First-principles data

Task: estimate the DFT-LDA result for Sc3As2S (space group Immm) (at 20 GPa).
Answer: D(E) averaged from about 0.2 eV below to about 0.2 eV above EF 0.259 states/eV per atom

Q: What does DFT (PBEsol) give for Rh₃Zr₂Mg (space group P4/mmm, tetragonal)?
A: The lowest ω_opt(Γ) (< 0 if imaginary) is 82.51 cm⁻¹, the phonon resistivity ρph perpendicular to c at T = 300 K is 24.58 μΩ-cm, the phonon-limited resistivity along the c axis at 300 K is 46.62 μΩ-cm, the λe-ph is 0.567 and the electron mean free path λ (300 K) is 6.947 nm.

Q: What does LAK give for Cd₂STe (space group I4₁/amd, tetragonal)?
A: The D(E) averaged from about 0.4 eV below to about 0.4 eV above EF is 0.215 states/eV per atom.

Q: What does DFT (r2SCAN) give for VTaSi₂As₂ (space group P4mm, tetragonal)?
A: The D(E) averaged from about 0.2 eV below to about 0.2 eV above EF is 0.231 states/eV per atom, the direction-averaged Drude plasma frequency is 2.022 eV, the Drude ħω_p (ab-plane component) is 1.899 eV, the ωp ∥ c is 2.249 eV, the directionally averaged resistivity–mean free path product is 50.85 10⁻¹⁶ Ω m² and the in-plane ρλ product is 55.57 10⁻¹⁶ Ω m².

Q: What does DFT (r2SCAN) give for Si5C3 (space group I-42m)?
A: The unit-cell parameter a is 4.646 angstrom, the lattice parameter c is 9.208 angstrom, the ρ_calc is 2.948 g/cm3, the mean nearest-neighbor separation is 1.964 angstrom, the d_min(C–first shell) is 1.914 angstrom and the longest center-to-vertex distance in the C coordination polyhedron is 1.962 angstrom.

Q: What does r²SCAN+D3(BJ)-ATM give for TiZrNb₂S₄Se₄ (space group C2/m, monoclinic)?
A: The ΔEf is -1.31 eV per atom.

Q: What does MGGAC give for WGe₅C₆ (space group C222, orthorhombic) (using the WSi₅C₆ cell parameters)?
A: The D(E) averaged from about 0.4 eV below to about 0.4 eV above EF is 0.337 states/eV per atom.

Q: What does OFR2 give for In₂PSb (space group Cm, monoclinic)?
A: The ΔEf is -0.22 eV per atom.